Crystal; Case; Theory; Remark; Result
amorphous Ga-Zn oxide (Ga:Zn = 1:2); "O atom (bonded to 1 Ga and 2 Zn; 2.01 Å from the defect) at interstitial H (charge +1; as a hydroxyl; nearest metals Ga at 2.4 Å, Zn at 2.5 Å, Zn at 2.6 Å, Zn at 2.8 Å and Ga at 2.9 Å)"; HSE06 on r2SCAN geometries; "such values missed their lab check; a learned potential made the glass; includes a lasting rearrangement of the glass"; ¹⁷O quadrupole coupling constant (C_Q) 4.27 MHz
amorphous In-Ga-Zn-O (In:Ga:Zn = 3:1:1); "O atom (bonded to 3 In and 1 Zn; 3.37 Å from the defect) at interstitial H (charge +1; as a hydroxyl; nearest metals In at 2.5 Å, Ga at 2.6 Å, In at 2.7 Å, In at 2.7 Å and In at 2.7 Å)"; LAK on r2SCAN geometries; "such values missed their lab check; a learned potential made the glass"; ¹⁷O quadrupole coupling constant (C_Q) -1.15 MHz
amorphous In-Ga-Zn-O (In:Ga:Zn = 1:3:6); "O atom (bonded to 1 In, 1 Ga and 1 Zn; 3.43 Å from the defect) at an O vacancy (charge 0; the missing O was bonded to 1 In, 1 Ga and 2 Zn; nearest metals In at 1.6 Å, Ga at 1.9 Å, Zn at 2.1 Å, Zn at 2.1 Å and Zn at 3.5 Å)"; HSE06 on r2SCAN geometries; "such values missed their lab check; a learned potential made the glass"; ¹⁷O quadrupole coupling constant (C_Q) 3.32 MHz
amorphous ternary oxide containing gallium and zinc in a mole ratio of 5 to 1; "O atom (bonded to 3 Ga; 2.68 Å from the defect) at interstitial H (charge -1; as H on metal; nearest metals Zn at 1.7 Å, Ga at 1.7 Å, Zn at 2.8 Å, Ga at 3.1 Å and Ga at 3.1 Å)"; LAK on r2SCAN geometries; "such values missed their lab check; a learned potential made the glass; usually not the lowest form at this charge"; ¹⁷O quadrupole coupling constant (C_Q) 4.49 MHz
amorphous ternary oxide containing gallium and zinc in a mole ratio of 2 to 1; "O atom (bonded to 3 Ga; to 2 Ga and 1 Zn without the defect; 3.67 Å from the defect) at an O vacancy holding one H (charge -1; as H on metal; the missing O was bonded to 2 Ga and 2 Zn; nearest metals Ga at 1.8 Å, Zn at 2.1 Å, Zn at 2.1 Å, Ga at 2.4 Å and Ga at 3.3 Å)"; HSE06 on r2SCAN geometries; "such values missed their lab check; a learned potential made the glass; metals trap two of the electrons; includes a lasting rearrangement of the glass"; ¹⁷O quadrupole coupling constant (C_Q) -3.61 MHz
amorphous In-Zn oxide (In:Zn = 2:1); "O atom (bonded to 3 In and 1 Zn; 3.75 Å from the defect) at an O vacancy (charge +2; the missing O was bonded to 4 In; nearest metals In at 2.4 Å, In at 2.4 Å, In at 2.7 Å, In at 2.9 Å and Zn at 3.6 Å)"; r²SCAN; "such values missed their lab check; a learned potential made the glass"; "¹⁷O quadrupole coupling constant (C_Q) 3.22 MHz; electric field gradient asymmetry parameter 0.86"
amorphous ternary oxide containing indium and gallium in a mole ratio of 1 to 5; "O atom (bonded to 1 In and 2 Ga; 3.91 Å from the defect) at an O vacancy (charge +2; the missing O was bonded to 3 Ga; nearest metals Ga at 2.1 Å, Ga at 2.3 Å, Ga at 2.7 Å, Ga at 2.7 Å and Ga at 3.8 Å)"; r²SCAN; "such values missed their lab check; a learned potential made the glass"; "¹⁷O quadrupole coupling constant (C_Q) 5.38 MHz; electric field gradient asymmetry parameter 0.52"
amorphous In-Ga-Zn-O (In:Ga:Zn = 1:4:1); O atom (bonded to 2 Ga and 1 Zn at 1.85 to 1.96 Å), no defects, quench #6; r²SCAN; "such values missed their lab check; a learned potential made the glass"; "¹⁷O quadrupole coupling constant (C_Q) 4.59 MHz; electric field gradient asymmetry parameter 0.87"